According to r2SCAN molecular dynamics, one impact of a neutral 5 eV H atom on ML MoS2 (incident along the normal, aimed at a point 0.1 Å from the highest Mo atom, on a line that passes 1.77 Å from S at the top and 1.80 Å from S at the top, slab at 0 K, depths below the host's highest atom, negative above it) (remark: one trajectory, not a mean) has a depth z of the projectile 0.3 fs into the simulation of -2.41 angstrom, a depth z of the projectile 2.3 fs into the simulation of -1.78 angstrom, a depth z of the projectile 4.4 fs into the simulation of -1.15 angstrom, a depth z of the projectile 6.4 fs into the simulation of -0.52 angstrom, a depth z of the projectile 8.6 fs into the simulation of 0.11 angstrom and a depth z of the projectile 10.4 fs into the simulation of 0.45 angstrom.
At the r2SCAN molecular dynamics level, one impact of a neutral 25 eV H atom on bare W(110) slab (incident along the normal, aimed at a point 0.1 Å from the highest W atom, on a line that passes 0.10 Å from W at the top and 1.48 Å from W 2.1 Å below the top, slab at 0 K, depths below the host's highest atom, negative above it) (remark: one trajectory, not a mean; leaves out the loss to the electrons, which may be larger) shows a depth z of the projectile 5.3 fs into the simulation of -1.79 angstrom and a depth z of the projectile 6.1 fs into the simulation of -2.39 angstrom.
According to r2SCAN molecular dynamics, one impact of a neutral 25 eV Ar atom on bare Ru(0001) (incident along the normal, aimed at a point 0.1 Å from the highest Ru atom, on a line that passes 0.10 Å from Ru at the top and 1.48 Å from Ru 2.0 Å below the top, slab at 0 K, depths below the host's highest atom, negative above it) (remark: one trajectory, not a mean) has a depth z of the projectile 41.8 fs into the simulation of -1.85 angstrom, a depth z of the projectile 53.3 fs into the simulation of -2.50 angstrom, a depth z of the projectile 64.5 fs into the simulation of -3.14 angstrom and a depth z of the projectile 75.5 fs into the simulation of -3.77 angstrom.
According to r2SCAN molecular dynamics, one impact of a neutral 25 eV Ar atom on Si0.5Ge0.5(100)-(2×1), with one Cl on each dimer atom (incident along the normal, on a line that passes 1.58 Å from Cl 1.9 Å above the top and 1.82 Å from Si 2.5 Å below the top, slab at 0 K, depths below the host's highest atom, negative above it) (remark: one trajectory, not a mean) has a depth z of the projectile 33.3 fs into the simulation of -2.00 angstrom, a depth z of the projectile 41.2 fs into the simulation of -1.37 angstrom, a depth z of the projectile 85.5 fs into the simulation of 1.81 angstrom, a depth z of the projectile 190.2 fs into the simulation of -0.38 angstrom, a depth z of the projectile 271.2 fs into the simulation of -2.58 angstrom and a depth z of the projectile 352.2 fs into the simulation of -5.26 angstrom.
According to r2SCAN molecular dynamics, one impact of a neutral 15 eV Ar atom on fluorinated (-111)-oriented surface of monoclinic-phase HfO2 with fluorine at 18.3 atoms per square nanometre (incident along the normal, aimed at a point 0.1 Å from the middle of the widest gap between the top atoms, on a line that passes 1.73 Å from F 1.0 Å above the top and 1.85 Å from F 0.3 Å above the top, slab at 0 K, depths below the host's highest atom, negative above it) (remark: one trajectory, not a mean) has a depth z of the projectile 1.3 fs into the simulation of -3.92 angstrom, a depth z of the projectile 8.9 fs into the simulation of -3.27 angstrom, a depth z of the projectile 16.6 fs into the simulation of -2.62 angstrom, a depth z of the projectile 24.5 fs into the simulation of -1.97 angstrom, a depth z of the projectile 33.5 fs into the simulation of -1.35 angstrom and a depth z of the projectile 37.7 fs into the simulation of -1.20 angstrom.
At the r2SCAN molecular dynamics level, one impact of a neutral 5 eV H atom on bromine-terminated silicon (100) in the 2×1 reconstruction (one Br at each end of every dimer) (incident along the normal, aimed at a point 0.1 Å from the highest Si atom, on a line that passes 0.77 Å from Br 2.1 Å above the top and 0.10 Å from Si at the top, slab at 0 K, depths below the host's highest atom, negative above it) (remark: one trajectory, not a mean) shows a depth z of the projectile 0.3 fs into the simulation of -5.16 angstrom, a depth z of the projectile 2.3 fs into the simulation of -4.53 angstrom, a depth z of the projectile 4.4 fs into the simulation of -3.90 angstrom, a depth z of the projectile 6.4 fs into the simulation of -3.27 angstrom, a depth z of the projectile 8.9 fs into the simulation of -2.71 angstrom and a depth z of the projectile 11.1 fs into the simulation of -2.50 angstrom.
According to r2SCAN molecular dynamics, one impact of a neutral 14.3 eV Xe atom on bare Pt(111) slab (incident at 45° from the normal, on a line that passes 1.84 Å from Pt at the top and 1.91 Å from Pt at the top, slab at 0 K, depths below the host's highest atom, negative above it) (remark: one trajectory, not a mean) has a depth z of the projectile 90.2 fs into the simulation of -1.66 angstrom, a depth z of the projectile 108.2 fs into the simulation of -1.54 angstrom, a depth z of the projectile 116.3 fs into the simulation of -1.56 angstrom, a depth z of the projectile 129.3 fs into the simulation of -1.73 angstrom, a depth z of the projectile 170.5 fs into the simulation of -2.58 angstrom and a depth z of the projectile 210.8 fs into the simulation of -3.48 angstrom.
According to r2SCAN molecular dynamics, one impact of a neutral 25 eV H atom on amorphous SiO2 surface with a free OH density of 1.4 nm⁻² (incident along the normal, aimed at a point 0.1 Å from the highest Si atom, on a line that passes 1.28 Å from O at the top and 1.96 Å from H 0.1 Å above the top, slab at 0 K, depths below the host's highest atom, negative above it) (remark: the pseudopotentials make the closest collision's repulsion too low; one trajectory, not a mean; a learned potential made the glass) has a depth z of the projectile 5.7 fs into the simulation of -0.07 angstrom, a depth z of the projectile 6.8 fs into the simulation of -0.67 angstrom, a depth z of the projectile 7.7 fs into the simulation of -1.26 angstrom, a depth z of the projectile 8.7 fs into the simulation of -1.86 angstrom and a depth z of the projectile 9.7 fs into the simulation of -2.46 angstrom.
At the r2SCAN molecular dynamics level, one impact of a neutral 5 eV H atom on bare Mo(110) slab (incident along the normal, on a line that passes 0.87 Å from Mo at the top and 0.84 Å from Mo 2.1 Å below the top, slab at 0 K, depths below the host's highest atom, negative above it) (remark: one trajectory, not a mean; leaves out the loss to the electrons, which may be larger) shows a depth z of the projectile 0.3 fs into the simulation of -2.71 angstrom, a depth z of the projectile 2.1 fs into the simulation of -2.08 angstrom, a depth z of the projectile 3.8 fs into the simulation of -1.44 angstrom, a depth z of the projectile 5.6 fs into the simulation of -0.83 angstrom, a depth z of the projectile 5.9 fs into the simulation of -0.75 angstrom and a depth z of the projectile 7.7 fs into the simulation of -0.48 angstrom.
At the r2SCAN molecular dynamics level, one impact of a neutral 25 eV Ar atom on bare Cu(111) (incident along the normal, on a line that passes 0.71 Å from Cu at the top and 1.90 Å from Cu at the top, slab at 0 K, depths below the host's highest atom, negative above it) (remark: one trajectory, not a mean) shows a depth z of the projectile 1.2 fs into the simulation of -3.92 angstrom, a depth z of the projectile 7.1 fs into the simulation of -3.27 angstrom, a depth z of the projectile 13 fs into the simulation of -2.62 angstrom, a depth z of the projectile 19 fs into the simulation of -1.97 angstrom, a depth z of the projectile 25.4 fs into the simulation of -1.33 angstrom and a depth z of the projectile 28.6 fs into the simulation of -1.10 angstrom.
At the r2SCAN molecular dynamics level, one impact of a neutral 35 eV Ar atom on free sheet of graphene (incident along the normal, aimed at a point 0.1 Å from the middle of the widest gap between the top atoms, on a line that passes 1.32 Å from C at the top and 1.36 Å from C at the top, slab at 0 K, depths below the host's highest atom, negative above it) (remark: one trajectory, not a mean) shows a depth z of the projectile 1 fs into the simulation of -3.17 angstrom, a depth z of the projectile 6 fs into the simulation of -2.52 angstrom, a depth z of the projectile 11.1 fs into the simulation of -1.87 angstrom, a depth z of the projectile 16.8 fs into the simulation of -1.24 angstrom, a depth z of the projectile 19.7 fs into the simulation of -0.99 angstrom and a depth z of the projectile 31.8 fs into the simulation of -0.55 angstrom.